Within DFT (r2SCAN), AuPd [P3m1] is found to have a volumetric mass density of 15.49 g/cm^3, an average distance from each atom to its closest neighbor of 2.803 Å, a unit-cell edge length a of 2.834 Å, a unit-cell edge length c of 9.354 Å and a ⟨d⟩ from the Au site to its 12 NNs of 2.868 Å. Within DFT (r2SCAN), VS2 [Pa-3] (at the lattice parameters of MnS2) is found to have a lowest Γ-point phonon frequency excluding acoustic modes (imaginary reported as negative) of 163.0 cm^-1.